CdZnS2 (R3m) by PBEsol -> computed band gap 1.24 eV
CdTe (P63/mmc) by AM05 (remark: doubtful) -> density of electronic states g(E) within roughly 0.2 eV on either side of the Fermi level 0.225 states/eV per atom
Hg6S2Se3Te (P3m1), +2% biaxial strain in the (0001) plane by PET-OMAD-S+D3(BJ) (machine-learned potential) -> V/N 28.1 Å³/atom
TiMoCo6 (P-6m2), -1.2% biaxial strain in the (0001) plane by MACE-MPA-0 (machine-learned potential) -> V/N 11.5 Å³/atom
BiCrVO6 (P42nm) by r2SCAN -> magnetic moment per atom 0.00 μB/atom
GePb2 (P-3m1) by PET-OMat-S (machine-learned potential) -> formation energy 0.28 eV per atom
VFe2Al (Fm-3m) by PBE (remark: doubtful) -> density of electronic states g(E) within roughly 0.2 eV on either side of the Fermi level 0.082 states/eV per atom
GeSiO4 (F-43m) by PBE (remark: doubtful) -> hole conductivity effective mass (directional harmonic mean) 1.752 m0